First-principles data

interstitial H near the interface of amorphous SiO2 on monolayer MoS2, 7.7 Å into the amorphous SiO2 from interface 2, bonded to 1 O at charge +1, bonded to 1 Si at charge -1 by HISS (remark: one site in one model; one charge is only metastable; the same calculation in HSE06 missed its lab check) -> CTL (+1/0) referenced to the VBM of single-layer MoS2 2.83 eV, CTL (+1/-1) referenced to the VBM of single-layer MoS2 2.20 eV
amorphous Ga-Zn oxide (Ga:Zn = 2:1), H atom (neighbours Ga at 1.65 Å (which has 3 O), Zn at 1.84 Å (3 O); nearest O at 2.59 and 2.71 Å) at an O vacancy holding one H (charge +1; as H on metal; the missing O was bonded to 2 Ga and 1 Zn; nearest metals Zn at 1.9 Å, Ga at 2.0 Å, Ga at 2.5 Å, Ga at 3.1 Å and Ga at 3.2 Å) by r2SCAN (remark: such values missed their lab check, which had only other elements; a learned potential made the glass) -> C_Q(²H) 0.062 MHz, quadrupolar asymmetry 0.32
Al2Au (space group Fm-3m, No. 225), Zn diffusing by the vacancy mechanism, substitutional on the Al site, paired with V_Al by r2SCAN (remark: not checked against measurements; activation energies built on it missed their lab check) -> barrier to long-range 3D migration 1.11 eV, highest saddle-point energy for solute jumps, relative to the most stable solute–vacancy pair 0.82 eV
bromellite (BeO), O-site vacancy (V_O), total spin moment of 1 μB in the -3 charge state and 0 μB in the -4 charge state, with a metastable structure in the -3 charge state by DD-r2SCAN (remark: one charge is never the lowest (negative U); the same atoms are lower as another defect; an unsure charge correction; one vibration describes it poorly; such values missed their lab check) -> Huang–Rhys factor on the q = -3 potential energy surface, starting from the q = -4 structure 24, effective harmonic phonon energy of the q = -3 potential energy curve in the -3/-4 configuration coordinate diagram 76 meV, Huang–Rhys factor on the q = -4 potential energy surface, starting from the q = -3 structure 20, effective harmonic phonon energy of the q = -4 potential energy curve in the -3/-4 configuration coordinate diagram 62 meV
product complex of the gas-phase ligand exchange Hf(N(CH3)2)4 + AlH(CH3)2 → HfH(N(CH3)2)3 + Al(N(CH3)2)(CH3)2, singlet state by ωB97X-D3(BJ) -> d(Al–N) for the bond formed by the reaction 1.93 Å, MBO of the Al–N bond that forms in the reaction 0.64
hydroxylated monoclinic HfO2(001) surface (7.6 bridging OH/nm²), surface Hf atom (bonded to 6 O, and to F of the adsorbate; 1.1 Å below the adsorbate-free surface's top heavy atom) beside reacted hexafluorobutadiene (turned into C4HF6 (with H from the slab, on Hf and O)), surface concentration Γ = 0.95 nm⁻² by PBEsol ΔSCF on r2SCAN+rVV10 geometries (remark: its lab check passed, but had no case like this; other products may be lower; less sure for a transition metal in a compound) -> binding energy offset of the hafnium 4f7/2 photoemission peak from the substrate's own peak -0.17 eV
the reaction (CH3)2NNH2* → N(CH3)2* + NH2* on Rh(111) precovered with 9.9 CO per nm², 1.01 nm² cell by harmonic transition-state theory on optB88-vdW//rev-vdW-DF2 (remark: the same calculation in rev-vdW-DF2 missed its lab check on clean surfaces' barriers; the surface itself rearranges; the layer rearranges into a higher form than its reference, and a lower one may exist; any barrier to entering the layer is left out; the saddle is mainly another motion than the bond's breaking; may be too fast, as any rise to the separated fragments isn't counted) -> decadic logarithm of the reactive sticking coefficient at 300 °C in the absence of blocking by the layer -4.4
amorphous InGaZnO4 generated with a cooling rate of 270 K/ps, Zn atom (with a share of the trapped electrons; neighbours O at 2.01, 2.02 and 2.26 Å; nearest metal Zn at 2.84 Å; 1.58 Å from the defect) at an O vacancy with one H 2.3 Å away (charge -1; as H on metal; the missing O was bonded to 2 In and 2 Zn; the metals nearest to the vacant site are Zn at 1.6 Å, In at 1.8 Å, Zn at 1.9 Å, In at 2.3 Å and Ga at 3.4 Å) by r2SCAN (remark: not checked against measurements; a learned potential made the glass; it may ionize in a larger cell; metals trap two of the electrons, and in HSE06 such forms are almost never as stable as charge +1; without the cell's charged background, about 0.2 eV higher per unit of positive charge; with the core hole its sign may differ) -> initial-state contribution to the Zn 1s binding energy shift from the average over Zn atoms in the defect-free film 0.78 eV, defect-induced initial-state shift in the Zn 1s binding energy of the same atom 0.77 eV